Calculated properties

LC-ωPBE-D3(BJ)/SMD//B3LYP-D4 with no outer waters predicts that the aqueous conversion of [WO2(C2H4O2)2(OH)2] (distorted octahedral, singlet, ligand bound by 2 carboxyl O, protonated at carboxyl O ×2) to [WO(C2H3O2)(C2H4O2)(OH)3] (octahedral, singlet, ligand bound by 2 carboxyl O, protonated at carboxyl O) (balanced by liquid water; ligand, in any protonation state: acetate) (remark: not checked against measurements) has a Gibbs energy change under standard-state conditions at 25 °C of 9.2 kJ/mol.

PBE0-D3(BJ)/SMD//B3LYP-D4 with no outer waters gives the aqueous conversion of [Al(H3SiO4)(OH)(H2O)4]⁺ (octahedral, singlet, ligand bound by 1 O, protonated at O ×3) to [Al(H3SiO4)(OH)(H2O)3]⁺ (trigonal bipyramidal, singlet, ligand bound by 1 O, protonated at O ×3) (balanced by liquid water; ligand, in any protonation state: silicate) (remark: not checked against measurements) a Gibbs energy change under standard-state conditions at 25 °C of 1.1 kJ/mol.

LC-ωPBE-D3(BJ)/SMD//B3LYP-D4 with no outer waters gives the aqueous conversion of [Mg(C5H7O2)(H2O)4]⁺ (octahedral, singlet, ligand bound by 2 carbonyl O) to [Mg(C5H7O2)(H2O)3]⁺ (trigonal bipyramidal, singlet, ligand bound by 2 carbonyl O) (balanced by liquid water; ligand, in any protonation state: acetylacetonate) (remark: not checked against measurements) a Gibbs energy change under standard-state conditions at 25 °C of 8.5 kJ/mol.

PBE0-D3(BJ)/SMD//B3LYP-D4 with no outer waters predicts that the aqueous conversion of [Mg(SO4)(H2O)5] (octahedral, singlet, ligand bound by 1 sulfuryl O) to [Mg(SO4)(H2O)4] (trigonal bipyramidal, singlet, ligand bound by 1 sulfuryl O) (balanced by liquid water; ligand, in any protonation state: sulfate) (remark: not checked against measurements) has a Gibbs energy change under standard-state conditions at 25 °C of 14.7 kJ/mol.

PBE0-D3(BJ)/SMD//B3LYP-D4 with no outer waters predicts that the aqueous conversion of [Ni(C2H6NO)(H2O)4]⁺ (octahedral, triplet, ligand bound by 1 alcohol O and 1 amine N) to [Ni(C2H7NO)(OH)(H2O)3]⁺ (octahedral, triplet, ligand bound by 1 alcohol OH and 1 amine N, protonated at coordinated alcohol O) (balanced by liquid water; ligand, in any protonation state: ethanolamine) (remark: not checked against measurements) has a Gibbs energy change under standard-state conditions at 25 °C of 6.8 kJ/mol.

r2SCAN-D4/SMD//B3LYP-D4 with no outer waters gives the aqueous conversion of [WO2(C6H5O)(OH)(H2O)2] (distorted octahedral, singlet, ligand bound by 1 phenolic O) to [WO2(C6H5O)(OH)(H2O)] (trigonal bipyramidal, singlet, ligand bound by 1 phenolic O) (balanced by liquid water; ligand, in any protonation state: phenolate) (remark: not checked against measurements) a Gibbs energy change under standard-state conditions at 25 °C of 7.2 kJ/mol.

r2SCAN-D4/SMD//B3LYP-D4 with no outer waters predicts that the aqueous conversion of [Cd(HPO4)(H2O)5] (distorted octahedral, singlet, ligand bound by 1 phosphoryl O, protonated at phosphoryl O) to [Cd(HPO4)(H2O)4] (trigonal bipyramidal, singlet, ligand bound by 1 phosphoryl O, protonated at phosphoryl O) (balanced by liquid water; ligand, in any protonation state: phosphate) (remark: not checked against measurements) has a Gibbs energy change under standard-state conditions at 25 °C of -0.8 kJ/mol.

r2SCAN-D4/SMD//B3LYP-D4 with no outer waters predicts that the aqueous conversion of [Mg(H2O)6]²⁺ (octahedral, singlet) to [Mg(H2O)5]²⁺ (trigonal bipyramidal, singlet) (balanced by liquid water) (remark: not checked against measurements) has a Gibbs energy change under standard-state conditions at 25 °C of 20.1 kJ/mol.

PBE0-D3(BJ)/SMD//B3LYP-D4 with no outer waters gives the aqueous conversion of [Ba(HO2)(OH)(H2O)6] (distorted dodecahedral, singlet, ligand bound by 1 O, protonated at O) to [Ba(HO2)(OH)(H2O)3] (trigonal prismatic, singlet, ligand bound by 1 O and 1 OH, protonated at coordinated O) (balanced by liquid water; ligand, in any protonation state: peroxide) (remark: not checked against measurements) a Gibbs energy change under standard-state conditions at 25 °C of -3.8 kJ/mol.

PBE0-D3(BJ)/SMD//B3LYP-D4 with no outer waters gives the aqueous conversion of [Hf(HPO4)(H2O)6]²⁺ (dodecahedral, singlet, ligand bound by 2 phosphoryl O, protonated at phosphoryl O) to [Hf(H2PO4)(OH)(H2O)4]²⁺ (pentagonal bipyramidal, singlet, ligand bound by 2 phosphoryl O, protonated at phosphoryl O ×2) (balanced by liquid water; ligand, in any protonation state: phosphate) (remark: not checked against measurements) a Gibbs energy change under standard-state conditions at 25 °C of -4.5 kJ/mol.

PBE0-D3(BJ)/SMD//B3LYP-D4 with no outer waters gives the aqueous conversion of [Ti(PO4)(OH)3(H2O)]²⁻ (distorted octahedral, singlet, ligand bound by 2 phosphoryl O) to [TiO(HPO4)(OH)2]²⁻ (square pyramidal, singlet, ligand bound by 2 phosphoryl O, protonated at phosphoryl O) (balanced by liquid water; ligand, in any protonation state: phosphate) (remark: not checked against measurements) a Gibbs energy change under standard-state conditions at 25 °C of -2.2 kJ/mol.

PBE0-D3(BJ)/SMD//B3LYP-D4 with no outer waters predicts that the aqueous conversion of [Ni(C3H4N2)(OH)(H2O)4]⁺ (octahedral, triplet, ligand bound by 1 ring N, protonated at ring N) to [Ni(C3H3N2)(H2O)5]⁺ (octahedral, triplet, ligand bound by 1 ring N) (balanced by liquid water; ligand, in any protonation state: pyrazole) (remark: not checked against measurements) has a Gibbs energy change under standard-state conditions at 25 °C of -3.7 kJ/mol.

r2SCAN-D4/SMD//B3LYP-D4 with no outer waters predicts that the aqueous conversion of [Zn(C4H4O4)(H2O)5] (octahedral, singlet, ligand bound by 1 carboxyl O) to [Zn(C4H4O4)(H2O)4] (octahedral, singlet, ligand bound by 2 carboxyl O) (balanced by liquid water; ligand, in any protonation state: succinate) (remark: not checked against measurements) has a Gibbs energy change under standard-state conditions at 25 °C of 1.7 kJ/mol.

PBE0-D3(BJ)/SMD//B3LYP-D4 with no outer waters predicts that the aqueous conversion of [Zn(C4H2O4)(H2O)5] (octahedral, singlet, ligand bound by 1 carboxyl O) to [Zn(C4H2O4)(H2O)4] (trigonal bipyramidal, singlet, ligand bound by 1 carboxyl O) (balanced by liquid water; ligand, in any protonation state: maleate) (remark: not checked against measurements) has a Gibbs energy change under standard-state conditions at 25 °C of 7.2 kJ/mol.

ωB97M-V/SMD//B3LYP-D4 with no outer waters gives the aqueous conversion of [MoO2F3(H2O)]⁻ (distorted octahedral, singlet) to [MoO2F3]⁻ (trigonal bipyramidal, singlet) (balanced by liquid water) (remark: not checked against measurements) a Gibbs energy change under standard-state conditions at 25 °C of -5.1 kJ/mol.

LC-ωPBE-D3(BJ)/SMD//B3LYP-D4 with no outer waters predicts that the aqueous conversion of [Al(C4H3O6)(H2O)3] (octahedral, singlet, ligand bound by 1 alcohol O and 2 carboxyl O, protonated at alcohol O) to [Al(C4H4O6)(OH)(H2O)2] (octahedral, singlet, ligand bound by 1 alcohol OH and 2 carboxyl O, protonated at alcohol O and coordinated alcohol O) (balanced by liquid water; ligand, in any protonation state: L-tartrate) (remark: not checked against measurements) has a Gibbs energy change under standard-state conditions at 25 °C of 9.6 kJ/mol.

PBE0-D3(BJ)/SMD//B3LYP-D4 with no outer waters predicts that the aqueous conversion of [HfCl(OH)(H2O)6]²⁺ (dodecahedral, singlet) to [HfCl(OH)(H2O)5]²⁺ (pentagonal bipyramidal, singlet) (stoichiometry completed with H₂O(l)) (remark: not checked against measurements) has a Gibbs energy change under standard-state conditions at 25 °C of -9.9 kJ/mol.

ωB97M-V/SMD//B3LYP-D4 with no outer waters gives the aqueous conversion of [Cu(C2H4NO2)(H2O)4]⁺ (octahedral, doublet, ligand bound by 1 amine N and 1 carboxyl O) to [Cu(C2H4NO2)(H2O)2]⁺ (square planar, doublet, ligand bound by 1 amine N and 1 carboxyl O) (balanced by liquid water; ligand, in any protonation state: glycinate) (remark: not checked against measurements) a Gibbs energy change under standard-state conditions at 25 °C of 5.5 kJ/mol.

PBE0-D3(BJ)/SMD//B3LYP-D4 with no outer waters gives the aqueous conversion of [In(C3H5O3)(H2O)4]²⁺ (octahedral, singlet, ligand bound by 1 alcohol OH and 1 carboxyl O, protonated at coordinated alcohol O) to [In(C3H5O3)(H2O)5]²⁺ (pentagonal bipyramidal, singlet, ligand bound by 2 carboxyl O, protonated at alcohol O) (balanced by liquid water; ligand, in any protonation state: L-lactate) (remark: not checked against measurements) a Gibbs energy change under standard-state conditions at 25 °C of 4.7 kJ/mol.

PBE0-D3(BJ)/SMD//B3LYP-D4 with no outer waters gives the aqueous conversion of [MoO3(C9H6NO)(H2O)]⁻ (distorted octahedral, singlet, ligand bound by 1 phenolic O and 1 ring N) to [MoO3(C9H6NO)]⁻ (trigonal bipyramidal, singlet, ligand bound by 1 phenolic O and 1 ring N) (balanced by liquid water; ligand, in any protonation state: 8-hydroxyquinolinate) (remark: not checked against measurements) a Gibbs energy change under standard-state conditions at 25 °C of -16.2 kJ/mol.

PBE0-D3(BJ)/SMD//B3LYP-D4 with no outer waters gives the aqueous conversion of [Zr(NH2O)(OH)(H2O)5]²⁺ (distorted dodecahedral, singlet, ligand bound by 1 O on N and 1 amine N) to [Zr(NH2OH)(OH)2(H2O)3]²⁺ (octahedral, singlet, ligand bound by 1 O on N, protonated at amine N) (balanced by liquid water; ligand, in any protonation state: hydroxylamine) (remark: not checked against measurements) a Gibbs energy change under standard-state conditions at 25 °C of 0.4 kJ/mol.

LC-ωPBE-D3(BJ)/SMD//B3LYP-D4 with no outer waters gives the aqueous conversion of [Ga(C2H4NO2)(H2O)4]²⁺ (octahedral, singlet, ligand bound by 1 amine N and 1 carboxyl O) to [Ga(C2H5NO2)(OH)(H2O)4]²⁺ (octahedral, singlet, ligand bound by 1 carboxyl O, protonated at amine N) (balanced by liquid water; ligand, in any protonation state: glycinate) (remark: not checked against measurements) a Gibbs energy change under standard-state conditions at 25 °C of 11.8 kJ/mol.

LC-ωPBE-D3(BJ)/SMD//B3LYP-D4 with no outer waters predicts that the aqueous conversion of [NiCl3(H2O)3] (octahedral, doublet) to [NiCl3(H2O)2] (square pyramidal, quartet) (balanced by liquid water) (remark: not checked against measurements; spin-contaminated) has a Gibbs energy change under standard-state conditions at 25 °C of 14.5 kJ/mol.

ωB97M-V/SMD//B3LYP-D4 with no outer waters predicts that the aqueous conversion of [CeCl(OH)(H2O)6]⁺ (dodecahedral, doublet) to [CeCl(OH)(H2O)4]⁺ (octahedral, doublet) (stoichiometry completed with H₂O(l)) (remark: not checked against measurements) has a Gibbs energy change under standard-state conditions at 25 °C of 9.6 kJ/mol.